Calculated properties

DFT-HSE06 predicts that Si on Hf's site next to interstitial Cu in monoclinic HfO2 (P21/c) (charge 0, spin 1/2, about C1 symmetry, nucleus: Hf with 7 O at 2.04 to 2.24 Å, 5.13 Å from the atom with the most spin) (remark: hardly checked against measurements for such a metal; the isotropic part lacks core polarization) has an A_iso(¹⁷⁷Hf) of 7.04 MHz and a dipolar ¹⁷⁷Hf hyperfine coupling constant T (A∥ = a_iso + 2T) of 0.57 MHz.